{"formula": "adsorbed CH on NiAl(110) (mixed Al/Ni termination, Al(CH3) precoverage 5.3 nm⁻²)", "case": "slab area 0.94 × 10⁻¹⁴ cm² per cell", "xc": "rev-vdW-DF2", "smallest bond length between C of the adsorbate and Ni of the surface [Å]": 1.98, "smallest bond length between C of the adsorbate and Al of the surface [Å]": 2.08, "intra-adsorbate C–H bond length [Å]": 1.10}